Calculated properties

LAK on r²SCAN geometries predicts that an O atom (bonded to 3 Ga at 1.83 to 1.91 Å) in non-crystalline Ga2O3 (defect-free, melt-quenched sample 7) (remark: such values missed their lab check; a learned potential made the glass) has a quadrupole coupling C_Q of ¹⁷O of 4.68 MHz.
r²SCAN with semicore states gives an O atom (bonded to 3 Ga at 1.88 to 2.00 Å) in gallium zinc oxide (amorphous, 5 Ga per 1 Zn) (defect-free, melt-quenched sample 8) (remark: such values missed their lab check; a learned potential made the glass) a quadrupole coupling C_Q of ¹⁷O of 4.89 MHz.
HSE06 on r²SCAN geometries gives an O atom (bonded to 1 In and 2 Ga; 2.73 Å from the defect) at an O vacancy (charge 0; the missing O was bonded to 3 In and 1 Ga; nearest metals In at 1.7 Å, In at 2.3 Å, Ga at 2.5 Å, Ga at 2.8 Å and In at 2.8 Å) in In-Ga-Zn oxide (amorphous, 2:3:1 metal atomic ratio) (remark: such values missed their lab check; a learned potential made the glass) a quadrupole coupling C_Q of ¹⁷O of 5.52 MHz.
r²SCAN with semicore states gives an O atom (bonded to 1 In, 1 Ga and 1 Zn at 1.82 to 2.10 Å) in In-Ga-Zn oxide (amorphous, 1:4:1 metal atomic ratio) (defect-free, melt-quenched sample 7) (remark: such values missed their lab check; a learned potential made the glass) a quadrupole coupling C_Q of ¹⁷O of 5.71 MHz.
r2SCAN meta-GGA gives an O atom (bonded to 1 In and 2 Ga; to 1 In, 1 Ga and 1 Zn without the defect; 1.63 Å from the defect) at an O vacancy (charge +2; the missing O was bonded to 2 Ga and 1 Zn; nearest metals Ga at 1.8 Å, Zn at 1.9 Å, Ga at 2.7 Å, In at 3.1 Å and Zn at 3.1 Å) in amorphous In-Ga-Zn oxide (In:Ga:Zn = 1:3:6) (remark: such values missed their lab check; a learned potential made the glass) a quadrupole coupling C_Q of ¹⁷O of 5.40 MHz and a field-gradient asymmetry η of 0.41.
r²SCAN with semicore states gives an O atom (bonded to 3 In at 2.10 to 2.19 Å) in indium zinc oxide (amorphous, 1 In per 2 Zn) (defect-free, melt-quenched sample 6) (remark: such values missed their lab check; a learned potential made the glass) a quadrupole coupling C_Q of ¹⁷O of 3.50 MHz.
r2SCAN meta-GGA predicts that an O atom (of a hydroxyl; neighbours In at 2.21 Å (which has 6 O), In at 2.27 Å (5 O); H at 0.970 Å; 0.97 Å from the defect) at interstitial H (charge -1; as a hydroxyl; nearest metals Zn at 2.3 Å, In at 2.5 Å, In at 2.7 Å, In at 2.8 Å and In at 2.9 Å) in indium zinc oxide (amorphous, 2 In per 1 Zn) (remark: such values missed their lab check; a learned potential made the glass; it may ionize in a larger cell; metals trap two of the electrons, and in HSE06 such forms are almost never as stable as charge +1) has a quadrupole coupling C_Q of ¹⁷O of -6.13 MHz and a field-gradient asymmetry η of 0.65.
LAK on r²SCAN geometries gives an O atom (bonded to 3 In and 1 Zn at 1.98 to 2.30 Å) in In-Ga-Zn oxide (amorphous, 5:1:6 metal atomic ratio) (defect-free, melt-quenched sample 6) (remark: such values missed their lab check; a learned potential made the glass; the sign means little, as η is near 1) a quadrupole coupling C_Q of ¹⁷O of 1.40 MHz.
LAK on r²SCAN geometries gives an O atom (bonded to 1 Ga and 2 Zn; 3.51 Å from the defect) at an O vacancy holding two H (charge +2; as one H on metal and a hydroxyl; the missing O was bonded to 1 Ga and 3 Zn; nearest metals Zn at 1.7 Å, Zn at 2.0 Å, Zn at 2.9 Å, Ga at 3.0 Å and Zn at 3.1 Å) in gallium zinc oxide (amorphous, 1 Ga per 2 Zn) (remark: such values missed their lab check; a learned potential made the glass; includes a lasting rearrangement of the glass) a quadrupole coupling C_Q of ¹⁷O of 5.08 MHz.
r2SCAN meta-GGA predicts that an O atom (bonded to 3 In and 1 Zn; 2.85 Å from the defect) at an O vacancy holding one H (charge -1; as H on metal; the missing O was bonded to 2 In and 2 Zn; nearest metals In at 1.4 Å, In at 2.3 Å, Zn at 2.4 Å, Zn at 3.1 Å and Zn at 3.1 Å) in amorphous In-Ga-Zn oxide (In:Ga:Zn = 2:1:3) (remark: such values missed their lab check; a learned potential made the glass; it may ionize in a larger cell; metals trap two of the electrons, and in HSE06 such forms are almost never as stable as charge +1) has a quadrupole coupling C_Q of ¹⁷O of 2.56 MHz and a field-gradient asymmetry η of 0.79.
r2SCAN meta-GGA predicts that an O atom (bonded to 1 Ga and 2 Zn; 2.60 Å from the defect) at interstitial H (charge -1; as H on metal; nearest metals Zn at 1.6 Å, Zn at 2.0 Å, Zn at 3.2 Å, Ga at 3.2 Å and Zn at 3.5 Å) in amorphous Ga-Zn oxide (Ga:Zn = 1:1) (remark: such values missed their lab check; a learned potential made the glass; usually not the lowest form at this charge) has a quadrupole coupling C_Q of ¹⁷O of 5.31 MHz and a field-gradient asymmetry η of 0.61.
LAK on r²SCAN geometries gives an O atom (bonded to 2 In and 2 Zn at 1.94 to 2.21 Å) in indium zinc oxide (amorphous, 1 In per 1 Zn) (defect-free, melt-quenched sample 6) (remark: such values missed their lab check; a learned potential made the glass) a quadrupole coupling C_Q of ¹⁷O of -1.41 MHz.